Ca<sub>3</sub>ZrO<sub>5</sub> (space group I4/mcm) by G0W0 from r²SCAN -> calculated band gap by G0W0 4.59 eV
BaSr<sub>2</sub>MgSi<sub>2</sub>O<sub>8</sub> (space group P-3m1), atoms: as cut by G0W0 from r²SCAN -> calculated band gap by G0W0 7.93 eV
α-strontium orthophosphate (space group R-3m) by G0W0 from r²SCAN -> calculated band gap by G0W0 8.88 eV
silicon(IV) selenide (space group I-42d), atoms: as cut by G0W0 from r²SCAN -> calculated band gap by G0W0 3.90 eV [measured: SiSe2 (phase not stated): band gap = 2.4 eV]